a-HfO₂:OH (6.7 per nm²) with O-Ru(cymene)(chd·H)* from the O-H* + Ru(cymene)(chd) step, reaction Ru(cymene)(chd·H)* + H2 → Ru(chd·H)(H2)* + cymene (with the co-reactant's H-H bond parted), 10 Pa gas pressure, 1.19 nm² cell by transition-state theory on HSE06-D3(BJ)//r2SCAN+rVV10 (remark: not checked against measurements; a lower path may exist; a structure isn't fully relaxed; crowded by its periodic images; one patch of a glass that a learned potential made; the saddle may be that of another motion; with estimated vibrations) -> log10 of the rate constant from the adsorbed state in s⁻¹ at 250 °C 0.7
clean W(110), MoO2Br2 adsorbed on a full inhibitor layer of aniline (bound by aniline → C6H6N* + ½ H2; 2.7 per nm²), less one molecule per cell,, 1.48 nm² periodic slab model by r2SCAN+rVV10 (remark: not checked against measurements) -> adsorption energy for molecular (undissociated) adsorption, negative if favourable -5.87 eV
(111) face of TiN with a complete NH adlayer in the bulk-continuation nitrogen sites, tricarbonyl(trimethylenemethane)ruthenium adsorbed, 10 Pa gas pressure, 0.93 nm² cell by transition-state theory on optB88-vdW//r2SCAN+rVV10 (remark: not checked against measurements) -> lg θeq for molecular adsorption at 250 °C, with no reactions considered -8.3
amorphous SiO₂ film surface with an areal OH density of 4.1/nm², reaction CCTBA → Co2(CO)5(C6H10)* + CO (CCTBA = dicobalt hexacarbonyl tert-butylacetylene), 10 Pa gas pressure, 1.45 nm² cell by transition-state theory on rev-vdW-DF2//r2SCAN+rVV10 (remark: this method missed its lab check on sticking probabilities; an approximate top, which may be no true saddle; an unconfirmed saddle; one patch of a glass that a learned potential made; the saddle may be that of another motion; the slab has a lower form; with estimated vibrations) -> log10 of the rate constant from the adsorbed state in s⁻¹ at 250 °C 0.3, log10(k_rev/s⁻¹) at 250 °C 10.5, log10 of the reaction probability at 250 °C -11.7
bare Ru(0001), bis(hexafluoroacetylacetonato)copper adsorbed on a full inhibitor layer of aniline (bound by aniline → C6H6N* + ½ H2; 1.9 per nm²), less one molecule per cell,, 1.57 nm² cell, gas at 10 Pa by transition-state theory on rev-vdW-DF2//r2SCAN+rVV10 (remark: not checked against measurements; with estimated vibrations) -> lg θeq for molecular adsorption at 250 °C, with no reactions considered 0.0
bare Cu(111), reaction Ru(EtCp)(NC4H4) → C11H12NRu* + H* (by C-H scission; Ru(EtCp)(NC4H4) = (ethylcyclopentadienyl)(pyrrolyl)ruthenium) at a full inhibitor layer of aniline (bound by aniline → C6H6N* + ½ H2; 5.4 per nm²), less one molecule per cell,, 1.48 nm² cell, gas at 10 Pa by transition-state theory on r2SCAN+rVV10 (remark: not checked against measurements; the top may be a constrained point on the way into the layer; with estimated vibrations) -> activation energy for reaction out of the adsorbed state from the Arrhenius equation at 250 °C 2.06 eV, log10 of the pre-exponential factor for the reaction from the adsorbed state in s⁻¹ at 250 °C 13.6, log10 of the rate constant from the adsorbed state in s⁻¹ at 250 °C -6.2, log10(k_rev/s⁻¹) at 250 °C 7.2, log10 of the reaction probability at 250 °C -19.5